First-principles data

With HSE, we obtain for the (010) surface of HgZnS2 (space group Pmn21) (8.0 Å film) an average nearest-neighbour interatomic distance of 2.375 Å, a distance between the top and bottom atomic planes of the slab of 6.165 Å and a minimum nearest-neighbour distance of 2.316 Å.
With r²SCAN-L, we obtain for a (1 0 0)-oriented surface of tetragonal Sc2CoSi2 (space group P4/mbm, No. 127) (thickness t = 12.2 Å) a near-Fermi-level density of states (DOS, window half-width ≈ 0.2 eV) of 0.722 states/eV per atom.
With r²SCAN, we obtain for F-site Cl in B2 KF (1 out of 16) a substitution energy of 2.19 eV.
With BEEF-vdW, we obtain for N substituting for C (next to 4 Si) in Ge7Si7C2 (space group P1) (1 in 4) (remark: doubtful: it includes the strain energy of another functional's geometry) a substitution energy of -1.18 eV.
With r²SCAN, we obtain for a (1 0 0)-oriented surface of tetragonal FePd2Ni5 (space group I4/mmm, No. 139) (thickness t = 7.3 Å) a near-Fermi-level density of states (DOS, window half-width ≈ 0.2 eV) of 0.837 states/eV per atom, a spin polarization around the Fermi energy of -64.63 % and a maximum local spin moment of 3.284 Bohr magnetons.
With GGA-PBEsol, we obtain for Rh-site Cu in cubic RhPd7 (space group Fm-3m, No. 225) (1 out of 4) a unit-cell parameter a of 7.720 Å, a ⟨dNN⟩ (dopant site, 12-fold coordination) of 2.722 Å and a relative change in mean atomic volume of -0.245 %.
Calculations on a neutral Co-on-Sn antisite in tetragonal CoPt6Sn (space group P4/mmm, No. 123) (32-atom supercell) with r²SCAN+rVV10 (remark: doubtful) yield a net spin magnetic moment per cell of 3.378 Bohr magnetons.
With HSE, we obtain for orthorhombic In5PAs2Sb2 (space group Imm2, No. 44) an E_form of -0.28 eV atom⁻¹.
Calculations on a (0 0 1)-oriented surface of monoclinic BaTiS4 (space group C2/c, No. 15) (thickness t = 8.3 Å) with r²SCAN yield an electron affinity χ of 3.77 eV.
With HSE, we obtain for a (101)-oriented film of Sc3Ru2Pt (≈12-Å-thick layer, film plane {310} in the underlying cubic frame, outermost Ru exchanged for Rh) (remark: doubtful) a near-Fermi-level density of states (DOS, window half-width ≈ 0.2 eV) of 0.362 states/eV per atom.
Calculations on a neutral Zr-on-Ti antisite in trigonal ordered Zr0.5Ti1.5C (space group P-3m1, No. 164) (36-atom host supercell, chemical potentials taken from the elemental phases) with r²SCAN yield a ΔEf of 0.22 eV.
With GGA-PBEsol, we obtain for Hf substituting for Zr in ScZr2Al (space group P4/mmm) (12.5% Hf) a near-Fermi-level density of states (DOS, window half-width ≈ 0.4 eV) of 0.932 states/eV per atom.